Calculated properties

r2SCAN run on Sn2Au3Y2 in R-3m finished: reflectance at 450 nm = 56 %, reflectance at 550 nm = 59 %, reflectance at 633 nm = 60 %, reflectance at 650 nm = 59 %
r2SCAN run on RuMnZr2 in Fm-3m finished: reflectance at 450 nm = 47 %, reflectance at 550 nm = 51 %, reflectance at 633 nm = 53 %, reflectance at 650 nm = 53 %
r2SCAN+rVV10 run on Ba4SbOTe in Cmcm finished: reflectance at 450 nm = 25 %, reflectance at 550 nm = 27 %, reflectance at 633 nm = 21 %, reflectance at 650 nm = 20 %
r2SCAN run on Zr3Co2B2N3 in I4/mmm finished: reflectance at 450 nm = 43 %, reflectance at 550 nm = 40 %, reflectance at 633 nm = 40 %, reflectance at 650 nm = 41 %
r2SCAN run on CaZn2GaGe in Imm2 finished: reflectance at 450 nm = 60 %, reflectance at 550 nm = 53 %, reflectance at 633 nm = 49 %, reflectance at 650 nm = 49 %
r2SCAN run on CaPtIn5 in P4/mmm finished: reflectance at 450 nm = 58 %, reflectance at 550 nm = 71 %, reflectance at 633 nm = 70 %, reflectance at 650 nm = 70 %
r2SCAN run on Hf2ScB6 in P6/mmm finished: reflectance at 450 nm = 48 %, reflectance at 550 nm = 43 %, reflectance at 633 nm = 42 %, reflectance at 650 nm = 42 %
r2SCAN run on Au2Ag3Pd3 in Immm finished: reflectance at 450 nm = 51 %, reflectance at 550 nm = 57 %, reflectance at 633 nm = 61 %, reflectance at 650 nm = 62 %
r2SCAN+rVV10 run on TiGeTe in P4/nmm finished: reflectance at 450 nm = 46 %, reflectance at 550 nm = 45 %, reflectance at 633 nm = 46 %, reflectance at 650 nm = 47 %
r2SCAN run on Zn2Au4LaCa in P4/mmm finished: reflectance at 450 nm = 62 %, reflectance at 550 nm = 73 %, reflectance at 633 nm = 76 %, reflectance at 650 nm = 77 %
r2SCAN run on IrNi3La2Sb4 in P-4m2 finished: reflectance at 450 nm = 43 %, reflectance at 550 nm = 48 %, reflectance at 633 nm = 49 %, reflectance at 650 nm = 50 %
r2SCAN run on Al4NiTm in Cmcm finished: reflectance at 450 nm = 59 %, reflectance at 550 nm = 58 %, reflectance at 633 nm = 57 %, reflectance at 650 nm = 57 %
r2SCAN run on VW2B4 in Immm finished: reflectance at 450 nm = 52 %, reflectance at 550 nm = 58 %, reflectance at 633 nm = 63 %, reflectance at 650 nm = 65 %
r2SCAN run on AlCaSi in P63/mmc finished: reflectance at 450 nm = 44 %, reflectance at 550 nm = 41 %, reflectance at 633 nm = 44 %, reflectance at 650 nm = 44 %
r2SCAN run on CuFeHf2 in Fm-3m finished: reflectance at 450 nm = 43 %, reflectance at 550 nm = 47 %, reflectance at 633 nm = 51 %, reflectance at 650 nm = 51 %
r2SCAN run on RhRuEuGe2 in I-4m2 finished: reflectance at 450 nm = 44 %, reflectance at 550 nm = 47 %, reflectance at 633 nm = 47 %, reflectance at 650 nm = 47 %
r2SCAN run on Ti4GeSiC2 in P-6m2 finished: reflectance at 450 nm = 47 %, reflectance at 550 nm = 47 %, reflectance at 633 nm = 48 %, reflectance at 650 nm = 48 %
r2SCAN+rVV10 run on CuGeSe3 in P21/m finished: reflectance at 450 nm = 26 %, reflectance at 550 nm = 30 %, reflectance at 633 nm = 31 %, reflectance at 650 nm = 31 %
r2SCAN run on RhPtCuSn in F-43m finished: reflectance at 450 nm = 39 %, reflectance at 550 nm = 46 %, reflectance at 633 nm = 55 %, reflectance at 650 nm = 57 %
r2SCAN run on Zn6PdBa2 in P-3m1 finished: reflectance at 450 nm = 58 %, reflectance at 550 nm = 63 %, reflectance at 633 nm = 67 %, reflectance at 650 nm = 67 %
r2SCAN run on Ga3IrCa3 in C2/m finished: reflectance at 450 nm = 50 %, reflectance at 550 nm = 52 %, reflectance at 633 nm = 50 %, reflectance at 650 nm = 51 %
r2SCAN run on Y2Ni2Zn in C2/c finished: reflectance at 450 nm = 56 %, reflectance at 550 nm = 56 %, reflectance at 633 nm = 58 %, reflectance at 650 nm = 58 %
r2SCAN run on Ga4CuPd in I4/mcm finished: reflectance at 450 nm = 59 %, reflectance at 550 nm = 70 %, reflectance at 633 nm = 72 %, reflectance at 650 nm = 73 %
r2SCAN run on AlZn3Pt2Li2 in P-4m2 finished: reflectance at 450 nm = 56 %, reflectance at 550 nm = 84 %, reflectance at 633 nm = 87 %, reflectance at 650 nm = 87 %